Calculations on the band of the umbrella of CH3 bonded to N (mixed with the antisymmetric deformation of CH3 bonded to Si; 2 modes per cell) at the reacting site after the step N-H* + SiMe2(NMe2)2 → N-SiMe2(NMe2)* + HNMe2 on β-Si₃N₄(0001) with 6.0 NH₂/nm² and 6.0 NH/nm² (computational cell 1.5 nm² in area) with r2SCAN+rVV10 (remark: such values missed their lab check in r2SCAN+rVV10; the product may have lower forms) yield a harmonic wave number of the lowest-energy mode in the band of 1429 cm-1 and a ν̃_harm of the band's highest-wavenumber component of 1453 cm-1.

Calculations on the band of the Si-Cl stretch of Cl bonded to Si (mixed with the motion of the slab's own bonds; 2 modes per cell) at the reacting site after the step SiH2Cl2(g) → SiH2Cl* + Cl* (at the two atoms of one dimer (bare Si and bare Si)) on (001) face of silicon (2×1 structure, rest of the surface covered with H) (computational cell 2.4 nm² in area) with r2SCAN+rVV10 (remark: the product may have lower forms) yield a harmonic wave number of the lowest-energy mode in the band of 526 cm-1 and a ν̃_harm of the band's highest-wavenumber component of 542 cm-1.

With r2SCAN+rVV10, we obtain for the band of the O-H stretch of weakly hydrogen-bonded OH bonded to Si (3 modes per cell) at the reacting site after the step O-H* + SiMe3Cl → O-SiMe2Cl* + CH4 on hydroxylated α-cristobalite SiO₂(101) (single silanols, 4.9 OH/nm²) (computational cell 1.6 nm² in area) (remark: such values missed their lab check in r2SCAN+rVV10; the product may have lower forms) a harmonic wave number of the lowest-energy mode in the band of 3709 cm-1, a ν̃_harm of the band's highest-wavenumber component of 3749 cm-1, a harmonic IR band position for out-of-plane polarization of 3736 cm-1 and a harmonic frequency for in-plane polarization of 3728 cm-1.